We ran optB88-vdW on Nb₃W₂Mo (P3m1) (+1.6% uniaxial strain along [11-20]) and found that its volume is 17 Å³/atom.